Computed values

Calculations on rocksalt-structured Ga$_{0.75}$Sc$_{0.25}$N with substitutional Gd at a cation fraction of 2.08% (zero external stress, random alloy modelled by one Ga$_{35}$Sc$_{12}$GdN$_{48}$ SQS) with r2SCAN (remark: the same calculation in r2SCAN+rVV10 missed its lab check) yield a total energy difference with respect to the wurtzite phase of 519.8 meV per formula unit.
With PBEsol on HSE06 geometries, we obtain for the point defect Co$_{Si}$ in 4H-SiC (4H polytype, charge -2, spin 3/2, on the hexagonal site of Si, about C3v symmetry, nucleus: Si with 4 C at 1.83 to 1.90 Å, 3.07 Å from the atom with the most spin, mean of 3 alike) (remark: the isotropic part lacks core polarization) an isotropic ²⁹Si hyperfine parameter A$_{iso}$ of -2.64 MHz and a ²⁹Si anisotropic hyperfine parameter b (with A∥ = a + 2b) of -0.34 MHz.
With B2GP-PLYP-D3(BJ)//ωB97X-D3(BJ), we obtain for electron-impact polar dissociation of Fe(O$_2$CH) gas to O$_2$CH⁻ + Fe⁺ (remark: not checked against measurements; a ground state's spin is unsure) an E$_{th}$ (thermochemical, 0 K) of 8.01 eV.
Calculations on the gas-phase dissociative ionization e⁻ + CH3CF2CH3 → CH3CF2CH2 + H⁺ + 2 e⁻ (parent molecule: 2,2-difluoropropane) with CCSD(T)//ωB97X-D3(BJ) yield an E$_{th}$ (thermochemical, 0 K) of 18.05 eV.
With rev-vdW-DF2 with spin-orbit coupling, we obtain for the polar AbA BcB configuration of parallel bilayer WS$_2$ (P = 8 GPa along the layer normal, ABC notation starting at the bottom, uppercase for anion sites) (remark: not checked against measurements) an energy splitting of the two highest occupied bands at K of 180 meV and an interlayer electrostatic potential difference (top minus bottom, averaged over each layer's atoms) of -145.6 mV.
With detailed balance with unit sticking on r2SCAN+rVV10//rev-vdW-DF2, we obtain for Ni/Si-terminated NiSi(111) with adsorbed HI (remark: the same calculation in rev-vdW-DF2 missed its lab check on binding energies; some starts fell apart, so it may be short-lived) a log10 of the rate constant for desorption in s⁻¹ at 200 °C of 10.6, a log10 of the rate constant for desorption in s⁻¹ at 300 °C of 11.2 and a log10 of the rate constant for desorption in s⁻¹ at 400 °C of 11.6.
Calculations on [Pd(C$_6$H$_4$N$_3$)(H$_2$O)$_3$]+ (solvent: water) (square planar, singlet, ligand bound by 1 ring N; ligand, in any protonation state: benzotriazole) with ωB97M-V/SMD//B3LYP-D4 with no outer waters yield an E$_{HOMO}$ of -8.774 eV, a LUMO eigenvalue (state may have diffuse character) of -0.512 eV, a continuum-model energy of solvation of -306.9 kJ/mol and a total dipole moment (COM origin) of 12.78 D.
With LDA on r2SCAN+rVV10 geometries, we obtain for a shorted capacitor of wurtzite AlN (0001) between Si-ended NiSi2(111) electrodes (8 cation planes thick, fluorite-type NiSi2 strained to fit the film, abrupt single-domain model) (remark: the same calculation in r2SCAN+rVV10 missed its lab check; the electrode is strained by up to 5.8%; an electrode reconstructed; includes any change in the interface's bonding) a change in electron Schottky barrier height on polarization reversal (P away from minus toward the electrode) of -0.88 eV.
Calculations on the reaction O-H* + Ru(EtCp)(NC4H4) → O-Ru(NC4H4)* + EtCpH (Ru(EtCp)(NC4H4) = (ethylcyclopentadienyl)(pyrrolyl)ruthenium) on amorphous HfO$_2$ with 6.7 OH/nm² (in-plane cell area 1.19 nm², pressure of the gas 10 Pa) with transition-state theory on r2SCAN+rVV10 (remark: this method missed its lab check on sticking probabilities; one patch of a glass that a learned potential made; with estimated vibrations) yield a log10 of the attempt frequency for reaction from the adsorbed state in s⁻¹ at 250 °C of 12.4 and a log10 of the surface reaction rate constant relative to the adsorbed state, k in s⁻¹, T = 250 °C of -9.6.
With r2SCAN with spin–orbit coupling, we obtain for Pb in Fm$\bar{3}$m (remark: not checked against measurements; the phonons aren't converged; the lattice has imaginary phonons at 295 K in one or more functionals) a ρ₀ × λ, isotropic constant electron mean free path of 8.63 ×10⁻¹⁶ Ω m².
With rev-vdW-DF2 on r2SCAN+rVV10 geometries, we obtain for the reaction Si-Si + NH3 → Si-NH2 + H-Si of one molecule with one Si-Si bond in silicon (amorphous, hydrogenated, 10 at.% H, cell formula H$_{12}$Si$_{108}$) (selected typical bond: 2.37 Å, target Si coordination: 4 Si, leaving Si coordination: 4 Si, angles to the bond at the leaving atom: 90°, 96°, 116°) (remark: the same calculation in r2SCAN+rVV10 missed its lab check on reaction energies; a learned potential made the glass; other bonds change too; some cells of the glass have a lower form) an E(product) − E(empty glass) − E(free molecule) of 0.76 eV.
Calculations on an isolated pair of neutral Cd and In atoms (lowest electronic state found, relative to the separate atoms) with scalar-relativistic PBE0 (remark: not checked against measurements) yield a V(r = 1.4 Å) of 49.54 eV, a V(r = 1.5 Å) of 32.70 eV, a V(r = 1.6 Å) of 21.69 eV, a V(r = 1.8 Å) of 9.513 eV, a V(r = 2 Å) of 4.091 eV and a V(r = 2.2 Å) of 1.605 eV.
Calculations on a full inhibitor layer of ethanol (bound by EtOH → C2H5O* + ½ H2) on clean (100) surface of TiN (A = 1.78 nm², θ = 6.7 molecules nm⁻²) with optB88-vdW//r2SCAN+rVV10 (remark: r2SCAN+rVV10 missed its lab check on layers' densities and losses) yield a mean per-molecule reaction energy (ΔE) of -1.51 eV and a reaction energy of putting back the most weakly held molecule of -1.42 eV.
With ωB97M-V//ωB97X-D3(BJ), we obtain for the gas-phase dissociation MoOCl⁻ → MoO⁻ + Cl (remark: not checked against measurements; a ground state's spin is unsure) a dissociation energy (T = 0 K) of 5.08 eV.
With HSE06 on r2SCAN geometries, we obtain for a Ga atom (bonded to 5 O; 2.10 Å from the defect) at an O vacancy (charge +2; the missing O was bonded to 3 In and 1 Ga; nearest metals Ga at 2.1 Å, In at 2.3 Å, In at 2.4 Å, In at 2.5 Å and Zn at 3.1 Å) in amorphous-phase InGaZnO$_4$ (remark: such values missed their lab check; a learned potential made the glass; includes a lasting rearrangement of the glass) a nuclear quadrupole coupling constant C_Q of ⁷¹Ga of 23.7 MHz.
Calculations on the reaction O-H* + Hf(OiPr)4 → O-Hf(OiPr)3* + iPrOH (Hf(OiPr)4 = tetraisopropoxohafnium) at a full inhibitor layer of bis(dimethylamino)dimethylsilane (bound by SiMe2(NMe2)2 + H* → SiC4H12N* + C2H7N; 2.1 per nm²) on amorphous SiO$_2$ with 4.1 OH/nm² (in-plane cell area 1.45 nm², pressure of the gas 10 Pa) with transition-state theory on optB88-vdW//r2SCAN+rVV10 (remark: not checked against measurements; an unconfirmed saddle; one patch of a glass that a learned potential made; the separated products may be too high; the slab has a lower form; with estimated vibrations) yield a log10 of the net turnover frequency in s⁻¹ at 150 °C, neglecting competing reactions of 1.3, a log10 of the net turnover frequency in s⁻¹ at 250 °C, neglecting competing reactions of 0.1 and a log10 of the net turnover frequency in s⁻¹ at 350 °C, neglecting competing reactions of -0.7.
With scalar-relativistic ωB97M-V, we obtain for an isolated neutral O–Tl atom pair (lowest state found, E(AB) − E(A) − E(B)) (remark: not checked against measurements; lacks spin-orbit coupling, which matters here) a V(r = 1.4 Å) of 6.939 eV, a V(r = 1.5 Å) of 2.422 eV, a V(r = 1.6 Å) of -0.247 eV and a V(r = 1.8 Å) of -2.567 eV.
Calculations on BN(C(CH$_3$)(NCH(CH$_3$)$_2$))(CH(CH$_3$)$_2$)(ads) on Cu(111) with optB88-vdW//rev-vdW-DF2 (remark: the same calculation in rev-vdW-DF2 missed its lab check) yield a formation energy relative to BH$_3$(g), NH$_3$(g), CH$_4$(g) and H$_2$(g) of 4.75 eV.
Calculations on the initial uptake of MoCl5 after the inhibitor N,N-dimethylaniline (100 Pa; a full layer wherever it stays) on bare molybdenum(110) versus amorphous SiO$_2$, OH coverage 4.1 nm⁻² (partial pressure of the precursor: 10 Pa) with transition-state theory on optB88-vdW//r2SCAN+rVV10 (no better than guessing on published processes) (remark: r2SCAN+rVV10 missed its lab check on sticking probabilities; first steps on ideal surfaces, not a film's selectivity; one patch of a glass that a learned potential made; the limits are for a further step that takes 1 s or no time; the slab has a lower form; this approach missed its lab check on selectivity; uptake on Mo(110) may be too high; uptake on SiO2 may be too low) yield a lower bound on log10 of the ratio of uptake rates, Mo(110) to SiO$_2$, at 550 °C of -3.1 and an orders of magnitude by which uptake on Mo(110) is faster than on SiO$_2$ at 550 °C, upper limit of 1.0.
Calculations on gaseous AlH2(SiMe3) (name: dihydrido(trimethylsilyl)aluminium) with binary-encounter-Bethe (BEB) theory on Hartree-Fock orbitals with an ωB97M-V threshold (remark: not checked against measurements) yield a rate coefficient for ionization by electron impact (Maxwell–Boltzmann distribution, k_BT_e = 2 eV) of 5.5e-16 m³/s, a rate coefficient for ionization by electron impact (Maxwell–Boltzmann distribution, k_BT_e = 3 eV) of 4.1e-15 m³/s, a rate coefficient for ionization by electron impact (Maxwell–Boltzmann distribution, k_BT_e = 5 eV) of 2.5e-14 m³/s and a rate coefficient for ionization by electron impact (Maxwell–Boltzmann distribution, k_BT_e = 10 eV) of 1.2e-13 m³/s.
With r2SCAN+rVV10, we obtain for Rh_6 cluster supported on a MoSe$_2$ monolayer (unreacted on the surface) (remark: this method missed its lab check; the flat form isn't level) an energy of the heaped or upright form less the flat-lying form of -0.97 eV.
Calculations on SiH$_2$Cl$_2$* → SiHCl$_2$* + H* on Mo(111) with r2SCAN+rVV10//rev-vdW-DF2 (remark: not checked against measurements) yield a surface reaction energy ΔE, each adsorbate in its own cell of -0.98 eV.
With LAK on r2SCAN geometries, we obtain for an O atom (bonded to 1 Ga and 2 Zn; 3.71 Å from the defect) at interstitial H (charge -1; as a hydroxyl; nearest metals Ga at 2.3 Å, Zn at 2.3 Å, Zn at 2.4 Å, Zn at 2.6 Å and Zn at 2.7 Å) in non-crystalline Ga-Zn oxide of metal composition Ga:Zn = 1:2 (remark: such values missed their lab check; a learned potential made the glass; metals trap two of the electrons, and in HSE06 such forms are almost never as stable as charge +1; includes a lasting rearrangement of the glass) a ¹⁷O quadrupole coupling constant (C_Q) of 2.90 MHz.
With HSE06, we obtain for interstitial Cr in zinc-blende AlP in F-43m (remark: a lower state may be missing; a charge may not be stable; this method missed its lab check on levels) a zero-phonon line for electron capture in charge state +2 of 2.13 eV, a reorganisation energy λ for electron capture by a centre of charge +2 of 0.22 eV, an average phonon energy for electron capture in charge state +2 of 49 meV, a lower-bound Huang-Rhys factor for capture of an electron by the defect with charge +2 of 4.6, a configuration-coordinate crossing-point barrier for electron capture by the +2 charge state of 4.07 eV and an emission peak energy for radiative electron capture in charge state +2 of 1.91 eV.